| Formula | Case | Functional | Remark | Log10 of the uptake rate on TiN(100) over that on Si3N4 (150 °C) | Log10 of the uptake rate on TiN(100) over that on Si3N4 (250 °C) | Log10 of the uptake rate on TiN(100) over that on Si3N4 (350 °C) |
|---|---|---|---|---|---|---|
| bare TiN(100) versus amorphous Si3N4 with 4.3 NH2 and 4.3 NH per nm² | initial uptake of bis(ethylcyclopentadienyl)ruthenium after the inhibitor butanethiol (100 Pa; a full layer wherever it stays), precursor at 10 Pa | transition-state theory on r²SCAN+rVV10 (no better than guessing on published processes) | this method missed its lab check on sticking probabilities; first steps on ideal surfaces, not a film's selectivity; one patch of a glass that a learned potential made; the slab has a lower form; this approach missed its lab check on selectivity; uptake on Si3N4 is rough; uptake on TiN(100) is rough | -24.7 | -19.9 | -16.6 |